DFT results

| Formula | Space group | Case | Functional | Result | observed |
|---|---|---|---|---|---|
| MoNbB4 | P6/mmm, No. 191 | (11-20) surface plane, 7.7 Å film | DFT (PBEsol) | nearest-neighbor distance averaged over all atoms 1.956 Å; height difference between the highest and lowest nuclei in the film 6.177 Å; minimum nearest-neighbour distance 1.718 Å | - |
| Ga3TlAu2 | Fmm2, No. 42 | - | DFT (PBE) | heat of formation -0.09 eV/atom | - |
| Ba4Te3S | Pm-3m | - | DFT (PBEsol) | direction-averaged optical dielectric constant 5.996; n_avg (long-wavelength limit, mean over directions) 2.449; signed birefringence (n_ε − n_ω) 0.000 | - |
| PtSnSe4 | P2/m, No. 10 | 2D sheet, 2 layers | PBE+D3(BJ) | ionisation energy 5.29 eV | - |
| CuPt-ordered In0.5Al0.5P | R3m, No. 160 | (11-20) surface plane, 6.0 Å film | DFT (PBEsol) | surface energy σ 0.84 J/m^2 | - |
| CsIO3 | R3m, No. 160 | neutral I_i defect, 35-atom cell | DFT (r2SCAN) | largest atomic shift in the host crystal 2.007 Å | - |
| LiSn2As2 | - | (11-20) film, about 8 Å thick, with Ga for the outermost Sn | DFT (PBEsol) | DOS within ~0.2 eV of E_F 0.275 states/eV per atom | - |
| zinc-blende GaAs | F-43m | (110) surface, 12.2 Å film | SCAN | CBM depth below vacuum 4.09 eV | electron affinity = 4.07 eV (single crystal, (110) face, photoelectric threshold minus gap) |
| CdMgGe2O6 | R3, No. 146 | - | SevenNet-0+D3(BJ) (machine-learned potential) | bulk modulus B 162 GPa | - |
| ordered Zr0.25Ti0.75N | Pm-3m, No. 221 | - | DFT (PBEsol) | a 4.314 Å | - |
| NaLiGeTeO6 | R3 | - | MACE-MPA-0 (machine-learned potential) | elastic modulus C44 11.54 GPa; highest Gamma-point phonon wavenumber of the calculated cell 665.0 1/cm; ν_H 0.253; aggregate compressional wave velocity V_P 4.585 km/s; polycrystalline shear wave velocity 2.635 km/s; θ_D from elastic constants 375.6 K | - |
| awaruite (FeNi3) | - | Zn_Fe defect, 25% Zn | DFT (LDA) | DOS within ~0.4 eV of E_F 0.838 states/eV per atom; spin polarisation in the vicinity of the Fermi level -45.54 %; net spin magnetic moment per cell 14.81 μ_B; highest spin magnetic moment among all atomic sites 2.716 μ_B | - |